DFT results

Calculations on the H_{i}–O_{N} pair in aluminum nitride (charge 0, Cs symmetry, local vibrational mode: the 2nd highest of 3) with r2SCAN yield a vibrational frequency in the harmonic approximation of 1529 1/cm and a harmonic LVM frequency ω after D-for-H substitution at the defect of 1108 1/cm.
With RPBE at r2SCAN's lattice, we obtain for the H_{i}–Mg_{Hf} pair in baddeleyite-type hafnium oxide (charge -1, C1 symmetry, local vibrational mode: the 3rd highest of 3, a bend or wag of H across its bond to O) (remark: its lab check passed, but had no case like this; may lie within the host's longitudinal optical band) a vibrational frequency in the harmonic approximation of 861 1/cm.
With ωB97X-D3(BJ), we obtain for gaseous GaBr3⁻ (doublet, anion of: gallium tribromide) a harmonic wavenumber of normal mode 1 of 6 in order of increasing frequency of 69 1/cm, a harmonic wavenumber of normal mode 2 of 6 in order of increasing frequency of 69 1/cm, a harmonic wavenumber of normal mode 3 of 6 in order of increasing frequency of 100 1/cm, a harmonic wavenumber of normal mode 4 of 6 in order of increasing frequency of 224 1/cm, a harmonic wavenumber of normal mode 5 of 6 in order of increasing frequency of 256 1/cm and a harmonic wavenumber of normal mode 6 of 6 in order of increasing frequency of 257 1/cm.
Calculations on B on Be's site next to a vacancy of Be in wurtzite BeO [P63mc] (charge +1, C1 symmetry, local vibrational mode: the only one, mainly a stretch of O-B) with RPBE at r2SCAN's lattice (remark: its lab check passed, but had no case like this; may lie within the host's longitudinal optical band) yield a vibrational frequency in the harmonic approximation of 1101 1/cm.
With r2SCAN, we obtain for O_{i} in bixbyite indium oxide (charge +2, C1 symmetry, local vibrational mode: the highest of 2) (remark: its lab check passed, but had no case like this) a vibrational frequency in the harmonic approximation of 904 1/cm, a harmonic LVM frequency with the defect's ¹⁶O replaced by ¹⁸O of 875 1/cm and a harmonic LVM frequency (¹⁸O instead of ¹⁶O on one atom 1.44 Å away from the defect oxygen) of 891 1/cm.
Calculations on a vacancy of O next to interstitial H in monoclinic ZrO2 [P21/c] (charge 0, at a 3-fold site of O, C1 symmetry, local vibrational mode: the 2nd highest of 2) with r2SCAN (remark: the H fills the vacancy) yield a vibrational frequency in the harmonic approximation of 1103 1/cm.
With r2SCAN+rVV10, we obtain for a loss peak (mostly the O-H stretch of OH bonded to Si; the lower in wavenumber of 2 such) in the infrared difference spectrum (after less before, reacting groups only, field normal to the surface, 20 cm-1 line width) of the step O-H* + Si(nPr)Cl3 → O-Si(nPr)Cl2* + HCl on amorphous SiO2 slab bearing 4.1 OH per square nanometer of surface (supercell cross-section 1.5 nm²) (remark: such values missed their lab check in r2SCAN+rVV10; one small patch, and a learned potential made the glass; the product may have lower forms) a vibrational frequency in the harmonic approximation of 3832 1/cm.
With rev-vdW-DF2, we obtain for the band of the symmetric N-H stretch of weakly hydrogen-bonded NH2 bonded to Si (the lower in wavenumber of 2 such; 2 modes per cell) at the reacting site after the step N-H* + MoCl5 → N-MoCl4* + HCl on β-Si3N4(0001) with 6.0 NH2 and 6.0 NH per nm² (1.5 nm² cell) (remark: such values missed their lab check in r2SCAN+rVV10; the product may have lower forms) an intensity-weighted average harmonic wavenumber of 3336 1/cm.
Calculations on the band of the symmetric C-H stretch of CH3 bonded to N (6 modes per cell) at the reacting site after the step O-H* + Hf(NMe2)4 → O-Hf(NMe2)3* + HNMe2 on Ge(100)-(2×1) with 0.5 ML OH and 0.5 ML H (one of each on every dimer, OH all on one side of the row) (supercell cross-section 1.3 nm²) with r2SCAN+rVV10 (remark: the product may have lower forms) yield an intensity-weighted average harmonic wavenumber of 2931 1/cm, an anharmonic wavenumber estimated from a Morse potential of 2796 1/cm and a harmonic frequency ω of the deuterated analog (D for H) of 2103 1/cm.
With r2SCAN+rVV10, we obtain for a gain peak (mostly the symmetric C-H stretch of CH3 bonded to N) in the infrared difference spectrum (after less before, reacting groups only, field normal to the surface, 20 cm-1 line width) of the step Hf(NEtMe)4 → Hf(NEtMe)3* + NEtMe* on clean (100) face of silicon with p(2×2)-ordered buckled dimers (supercell cross-section 1.2 nm²) (remark: the product may have lower forms) a vibrational frequency in the harmonic approximation of 2944 1/cm.
Calculations on the C_{Si}–C_{Si} pair in 4H-silicon carbide [P63mc, hexagonal] (4H polytype, charge +2, C1 symmetry, local vibrational mode: the highest of 4 found about its light atoms, mainly a stretch of C-C) with r2SCAN (remark: the structure may be metastable in r2SCAN; the structure changed as it relaxed; further local modes may be missing) yield a vibrational frequency in the harmonic approximation of 1074 1/cm, a harmonic wavenumber for ¹²C → ¹³C isotopic substitution at both C sites of the defect of 1052 1/cm and an ω_harm (¹²C → ¹³C at one C 1.50 Å from defect C) of 1058 1/cm.
With HSE06 at r2SCAN's lattice, we obtain for the Zn_{Al}–C_{Al} pair in α-alumina [R-3c, rhombohedral] (charge +2, C1 symmetry, local vibrational mode: the 3rd highest of 3, mostly of atoms other than the defect's C) (remark: its lab check passed, but had no case like this) a vibrational frequency in the harmonic approximation of 1083 1/cm.
Calculations on gaseous SnFBr⁺ (doublet, cation of: bromofluorotin) with ωB97X-D3(BJ) yield a harmonic wavenumber of normal mode 1 of 3 in order of increasing frequency of 109 1/cm, a harmonic wavenumber of normal mode 2 of 3 in order of increasing frequency of 250 1/cm and a harmonic wavenumber of normal mode 3 of 3 in order of increasing frequency of 679 1/cm.
With ωB97X-D3(BJ), we obtain for gaseous SbOCl⁺ (doublet, cation of: chlorooxoantimony) a harmonic wavenumber of normal mode 1 of 3 in order of increasing frequency of 158 1/cm, a harmonic wavenumber of normal mode 2 of 3 in order of increasing frequency of 455 1/cm and a harmonic wavenumber of normal mode 3 of 3 in order of increasing frequency of 692 1/cm.
Calculations on B on Si's site next to a vacancy of N in Si2N2O [Cmc21] (charge 0, C1 symmetry, local vibrational mode: the highest of 2, mainly a stretch of O-B) with HSE06 at r2SCAN's lattice (remark: its lab check passed, but had no case like this; may lie within the host's longitudinal optical band) yield a vibrational frequency in the harmonic approximation of 1265 1/cm.
With ωB97X-D3(BJ), we obtain for gaseous FeI3⁻ (quintet, anion of: iron triiodide) a harmonic wavenumber of normal mode 1 of 6 in order of increasing frequency of 45 1/cm, a harmonic wavenumber of normal mode 2 of 6 in order of increasing frequency of 46 1/cm, a harmonic wavenumber of normal mode 3 of 6 in order of increasing frequency of 82 1/cm, a harmonic wavenumber of normal mode 4 of 6 in order of increasing frequency of 137 1/cm, a harmonic wavenumber of normal mode 5 of 6 in order of increasing frequency of 268 1/cm and a harmonic wavenumber of normal mode 6 of 6 in order of increasing frequency of 269 1/cm.
With HSE06, we obtain for the H_{i}–Mg_{B} pair in hexagonal boron nitride (at the measured lattice, charge 0, Cs symmetry, local vibrational mode: the only one, mainly a stretch of N-H) a vibrational frequency in the harmonic approximation of 3399 1/cm.
With HSE06 at r2SCAN's lattice, we obtain for the H_{i}–Si_{Hf} pair in ordered Hf0.5Zr0.5O2 [Pc, monoclinic] (polar orthorhombic phase, Hf and Zr in alternate (001) planes, charge +1, C1 symmetry, local vibrational mode: the highest of 2, mainly a stretch of O-H) (remark: the structure may be metastable in r2SCAN) a vibrational frequency in the harmonic approximation of 3610 1/cm.
Calculations on the band of the symmetric Si-Cl stretch of Cl bonded to Si (mixed with the Si-Si stretch of SiH bonded to two Cl and Si; one mode per cell) at the reacting site after the step SiH2Cl2(g) → SiHCl2* + H* (at the two atoms of one dimer (bare Si and bare Si)) on clean Si0.5Ge0.5(001)-2×1 (2.5 nm² cell) with PBEsol (remark: the product may have lower forms) yield a vibrational frequency in the harmonic approximation of 521 1/cm.
Calculations on the N_{O}–Ge_{Y} pair in cubic yttrium oxide [Ia-3, cubic] (charge +4, C1 symmetry, local vibrational mode: the 4th highest of 4 found about its light atoms) with r2SCAN (remark: its lab check passed, but had no case like this; may lie within the host's longitudinal optical band) yield a vibrational frequency in the harmonic approximation of 641 1/cm and a harmonic frequency ω with nitrogen-15 substituted for the defect's nitrogen-14 atom of 627 1/cm.
With ωB97X-D3(BJ), we obtain for gaseous CoOBr2⁺ (quintet, rearranged, cation of: dibromooxocobalt) a harmonic wavenumber of normal mode 1 of 6 in order of increasing frequency of 26 1/cm, a harmonic wavenumber of normal mode 2 of 6 in order of increasing frequency of 80 1/cm, a harmonic wavenumber of normal mode 3 of 6 in order of increasing frequency of 106 1/cm, a harmonic wavenumber of normal mode 4 of 6 in order of increasing frequency of 265 1/cm, a harmonic wavenumber of normal mode 5 of 6 in order of increasing frequency of 423 1/cm and a harmonic wavenumber of normal mode 6 of 6 in order of increasing frequency of 829 1/cm.
With PBEsol at r2SCAN's lattice, we obtain for H_{i} in zinc oxide (charge +1, C3v symmetry, local vibrational mode: the 2nd highest of 3, a bend or wag of H across its bond to O, 2-fold degenerate) a vibrational frequency in the harmonic approximation of 634 1/cm.
With ωB97X-D3(BJ), we obtain for gaseous Ti(NH2) (name: amidotitanium) a harmonic wavenumber of normal mode 1 of 6 in order of increasing frequency of 426 1/cm, a harmonic wavenumber of normal mode 2 of 6 in order of increasing frequency of 475 1/cm, a harmonic wavenumber of normal mode 3 of 6 in order of increasing frequency of 647 1/cm, a harmonic wavenumber of normal mode 4 of 6 in order of increasing frequency of 1572 1/cm, a harmonic wavenumber of normal mode 5 of 6 in order of increasing frequency of 3530 1/cm and a harmonic wavenumber of normal mode 6 of 6 in order of increasing frequency of 3611 1/cm.
Calculations on the band of the O-H stretch of weakly hydrogen-bonded OH bonded to Ga (2 modes per cell) on hydroxylated β-Ga2O3(010) slab carrying 5.8 bridging and 5.8 terminal OH groups per square nanometer (supercell cross-section 1.4 nm²) with PBEsol (remark: such values missed their lab check in r2SCAN+rVV10) yield an intensity-weighted average harmonic wavenumber of 3654 1/cm.
Calculations on N_{i} in gallium nitride (charge +2, C1 but nearly Cs symmetry, local vibrational mode: the 2nd highest of 3, mostly of atoms other than the defect's N, in a phonon gap) with r2SCAN (remark: its lab check passed, but had no case like this) yield a vibrational frequency in the harmonic approximation of 492 1/cm and a harmonic vibrational wavenumber after ¹⁴N → ¹⁵N isotopic substitution of one N atom 1.19 Å from the defect's N of 478 1/cm.
With ωB97X-D3(BJ), we obtain for gaseous GeH2Cl⁺ (singlet, cation of: chlorogermyl radical) a harmonic wavenumber of normal mode 1 of 6 in order of increasing frequency of 537 1/cm, a harmonic wavenumber of normal mode 2 of 6 in order of increasing frequency of 571 1/cm, a harmonic wavenumber of normal mode 3 of 6 in order of increasing frequency of 669 1/cm, a harmonic wavenumber of normal mode 4 of 6 in order of increasing frequency of 841 1/cm, a harmonic wavenumber of normal mode 5 of 6 in order of increasing frequency of 2258 1/cm and a harmonic wavenumber of normal mode 6 of 6 in order of increasing frequency of 2304 1/cm.
Calculations on gaseous RhBr3⁻ (quartet, anion of: rhodium tribromide) with ωB97X-D3(BJ) (remark: a ground state's spin is unsure) yield a harmonic wavenumber of normal mode 1 of 6 in order of increasing frequency of 49 1/cm, a harmonic wavenumber of normal mode 2 of 6 in order of increasing frequency of 50 1/cm, a harmonic wavenumber of normal mode 3 of 6 in order of increasing frequency of 62 1/cm, a harmonic wavenumber of normal mode 4 of 6 in order of increasing frequency of 188 1/cm, a harmonic wavenumber of normal mode 5 of 6 in order of increasing frequency of 245 1/cm and a harmonic wavenumber of normal mode 6 of 6 in order of increasing frequency of 246 1/cm.